Crystal & System & Functional & Remark & Result \\
\hline
amorphous Ta2O5 with 4.7 OH groups/nm² & surface Ta atom (bonded to 5 O, and to N of the adsorbate; 3.7 Å below the adsorbate-free surface's top heavy atom) beside the adsorbed product of the step O-Ti(NMe2)3* + H2O → O-Ti(NMe2)2(OH)* + HNMe2 (earlier: Ti(NMe2)4 binds at O-H and loses NMe2 as HNMe2), adsorbate coverage of 0.79 per nm² & HSE06 ΔSCF on r²SCAN+rVV10 geometries & its lab check passed, but had no case like this; one small patch, and a learned potential made the glass; the surface is metastable, as it has a lower form; its calibration, in a metal, may not carry over; the product may have lower forms; less sure for a transition metal in a compound & core-level Ta 4f7/2 binding energy (from the vacuum level of the adsorbate-free surface, calibrated to one measured line) 30.81 eV \\
bare θ-TaN(0001), ending in Ta & surface Ta atom (bonded to 3 N, and to F of the adsorbate; 0.1 Å above the adsorbate-free surface's top heavy atom; one of 5 alike) beside reacted MoF6 (split into F4Mo (on Ta) and 2 × F (on Ta)), coverage 1.12 per nm² & PBEsol ΔSCF on r²SCAN+rVV10 geometries & its lab check passed, but had no case like this; the surface is metastable, as it has a lower form; its calibration, in a metal, may not carry over; other products may be lower & core-level Ta 4f7/2 binding energy (from the Fermi level, calibrated to one measured line) 23.00 eV \\
hydroxylated monoclinic ZrO2(001), with 7.5 bridging OH per nm² & Ta atom (in C12H29N3Ta; bonded to 3 N, and to 3 O of the surface) of the adsorbed product of the step O-H* + Ta(NtBu)(NEt2)3 → O-Ta(NtBu)(NEt2)2* + HNEt2, coverage 0.93 per nm² & HSE06 ΔSCF on r²SCAN+rVV10 geometries & its lab check passed, but had no case like this; its calibration, in a metal, may not carry over; the product may have lower forms; less sure for a transition metal in a compound & core-level Ta 4f7/2 binding energy (from the vacuum level of the adsorbate-free surface, calibrated to one measured line) 29.07 eV \\
clean Ta(110) surface & surface Ta atom (bonded to 10 Ta, and to Cl of the adsorbate; level with the adsorbate-free surface's top heavy atom; one of 4 alike) beside intact adsorbed MoCl5, adsorbate coverage of 0.81 per nm² & PBEsol ΔSCF on r²SCAN+rVV10 geometries & its lab check passed, but had no case like this; at best metastable, as a reacted form is lower & core-level Ta 4f7/2 binding energy (from the Fermi level, calibrated to one measured line) 22.00 eV; core-level Ta 4f7/2 binding-energy shift (relative to the substrate's own line) 0.44 eV \\